{"compound": "Pt2Al3", "space_group": "P-3m1", "system": "C at a vacancy of Pt near Pt on Al's site, replacing one 2d Al atom", "method": "PBEsol", "remark": "not checked against measurements", "formation energy relative to that of off-center C on Al's site, at the 2d Al site [eV]": -0.54}